ZrMoTi2Si4 (space group Pm)
functional: r2SCAN
volume: 15.3 Å³/atom